Computed values

| Formula | Symmetry | System | Theory | Remark | Result |
|---|---|---|---|---|---|
| β-ZrF4(100) surface | - | ligand transfer F* + AlCl(CH3)2 → CH3* + AlFCl(CH3), which hands CH3 to a top Zr atom (originally bonded to 6 F; already with 2 CH3 in place of as many F), cell area 1.54 nm² | r2SCAN+rVV10 | the ligand ends on another atom | C-Zr distance in the product between the atoms that were meant to bond 3.89 Å |
| [Co(C3H6NO2)(H2O)4]⁺ cation in water | - | octahedral, quartet, ligand bound by 1 amine N and 1 carboxyl O; ligand, in any protonation state: L-alaninate | B3LYP-D4/C-PCM with no outer waters | - | r(O–H) for the most positive H 0.971 Å; E_ZPE 512.4 kJ/mol; coordination number of Co 6 |
| iridium (Ir) | Fm-3m, No. 225 | (110) equi-biaxial tensile straining with free Poisson relaxation perpendicular to the plane | r²SCAN | - | initial slope of the equibiaxial stress–strain curve 809 GPa |
| a-InGaZnO4 (cooling rate 3 K/ps) | - | In atom (with a share of the trapped electrons; neighbours O at 2.13, 2.21, 2.24, 2.27 and 2.47 Å; nearest metal In at 2.84 Å; 5.51 Å from the defect) at an O vacancy holding one H (charge -1; as H on metal; the missing O was bonded to 1 In, 1 Ga and 2 Zn; nearest metals Zn at 1.6 Å, Zn at 1.9 Å, Ga at 2.2 Å, In at 2.6 Å and Ga at 3.0 Å) | HSE06 ΔSCF on r2SCAN geometries | not checked against measurements; a learned potential made the glass; metals trap two of the electrons, and in HSE06 such forms are almost never as stable as charge +1; without the cell's charged background, about 0.2 eV higher per unit of positive charge | core-electron binding energy shift ΔCEBE of In 3d from the In mean in the defect-free film -0.62 eV |
| H2 Hf2 Pd1 | I4/mmm, No. 139 | geometry optimized at the r²SCAN level | HSE06 + Boltzmann transport with a constant mean free path | the same calculation in r2SCAN missed its lab check | Hall carrier density at 295 K from the absolute value of the average Hall coefficient 8.50 ×10²² cm⁻³; μH(295 K) per nm of mean free path 0.832 cm²/(V s) |
| MoO2Cl2 adsorbed on the hydroxylated monoclinic HfO2 (001) surface (7.6 bridging OH/nm²) | - | intact molecule, surface coverage 0.95 nm^-2 | r2SCAN+rVV10 | - | E_def,surf 1.33 eV; adsorbate preparation energy 1.98 eV; interaction energy between the distorted adsorbate and distorted surface -5.41 eV; nonlocal dispersion contribution to the adsorption energy -0.51 eV; change in zero-point energy upon adsorption 0.03 eV; ω_max of the adsorbate (harmonic) 1006 cm^-1 |
| reaction [Pb(H2O)6]²⁺ + C2O4²⁻ ⇌ [Pb(C2O4)(H2O)2] + 4 H2O in aqueous solution | - | ligand, in any protonation state: oxalate | ωB97M-V/C-PCM//B3LYP-D4 with no outer waters | the same calculation in ωB97M-V/SMD missed its lab check | log₁₀ K_bind (25 °C) 21.6 |
| Cl substituting for Mo at the metastable form of the coincidence interface of tetragonal MoSi2(110) with O-terminated α-quartz SiO2(0001) | - | 1.59 nm² of interface per solute atom, surface cell ratio 9:7, relative rotation 19°, residual SiO2 strain 4.4% / 4% | r²SCAN | not checked against measurements; an idealized interface, with no sites tried inside the SiO2; the partner has distorted; the clean interface may be only metastable; a lower, rearranged form isn't counted; the host has moments that may be an artifact; the conductor would break within itself first; the fracture surfaces are metastable; the bare oxygen-rich face may have a lower form | fracture-surface segregation energy of a substitutional solute relative to bulk MoSi2, solute on the MoSi2 side (negative if bound) -8.33 eV |